DFT results

Crystal & System & Functional & Remark & Result \\
\hline
hydroxylated α-cristobalite SiO$_2$(101) (single silanols, 4.9 OH/nm²) & C atom (in a molecule with no bond to the surface; bonded to O and 2 C; one of 4 alike) of intact adsorbed Ni(acac)2, areal coverage of 0.61 per square nanometer & r2SCAN ΔSCF on r2SCAN+rVV10 geometries & not checked against measurements; less sure, as electrons probably drifted into a level that the hole pulls down & core-level C 1s binding-energy shift (relative to C bonded to O and 2 C in gaseous Ni(acac)2) 0.64 eV; final-state (screening) part of the C 1s shift (relative to C bonded to O and 2 C in gaseous Ni(acac)2) -0.55 eV \\
HfO$_2$($\bar{1}$11) (monoclinic, hydroxylated, 2.3 terminal OH nm⁻² + 2.3 bridging OH nm⁻²) & C atom (bonded to 3 H and Si; one of 3 alike) of intact adsorbed SiMe3(NMe2), areal coverage of 0.76 per square nanometer & r2SCAN ΔSCF on r2SCAN+rVV10 geometries & not checked against measurements & C 1s core-level shift (CLS) from the C site with 3 H and one Si as nearest neighbors in an isolated DMATMS molecule -0.13 eV \\